Computed values

LaLuAl2O6 in Imm2 was studied in DFT (PBE), where its calculated band gap equals 4.5 eV.
Within DFT (PBE), CNb2Si in P4/mmm, No. 123 is found to have a volume of 14 Å³ per atom.
Within MACE-MPA-0 (machine-learned potential), KNiFeAs2 in I-4m2 is found to have a shear modulus (Hill average) of 20.04 GPa, a Young's modulus (Hill average) of 51.85 GPa, an elastic constant C11 of 79.87 GPa, an elastic constant C12 of 32.37 GPa, an elastic constant C13 of 31.63 GPa and an elastic constant C33 of 44.24 GPa.
A (11-20) film of BeZrB (about 8 Å thick (on the ordered crystal's own axes), with Ti for the outermost Be) was studied in DFT-LDA, where its calculated band gap equals 0.0 eV.
As2Ga5P3 (11-20) in R3m, No. 160 (7.9 Å thick) was studied in r2SCAN+D4, where its ionization energy equals 5.5 eV.
Be2Cd3S4Te (100) in I-4m2, No. 119 (5.8 Å thick) was studied in DFT (PBEsol), where its mean distance to the nearest neighbour equals 2.283 Å, its distance between the film's outermost nuclei equals 4.992 Å and its shortest distance between two atoms equals 2.044 Å.
The (110) surface of MnZn in Pm-3m (4.2 Å film) was studied in DFT (PBEsol), where its surface energy equals 1.8 J/m².
Within SevenNet-0 (machine-learned potential), the (100) surface of GdPd2P2 in I4/mmm (4.1 Å film) is found to have a surface energy of 0.9 J/m².
A (110) film of cesium (Cs) (approximately 8 Å thick, with Cd on the outermost Cs sites) was studied in PBE+SOC, where its calculated band gap equals 0.0 eV.
Within DFT (PBE), C3Ge2Si6Sn (010) in Cm, No. 8 (10.8 Å thick) is found to have a calculated band gap of 0.0 eV.
Within DFT (PBEsol), intermetallic IrCo2Ag in Pmmm, No. 47 (remark: without LO-TO splitting) is found to have a highest zone-center phonon of 230 cm⁻¹.
Within DFT (PBE), S incorporated on the Te sublattice (S_Te) (next to 3 Pt) in platinum palladium telluride PtPdTe4 in P-3m1, No. 164 (on 1 of 16 sublattice sites) (remark: doubtful: it includes the strain energy of another functional's geometry) is found to have a substitution energy of 0.3 eV.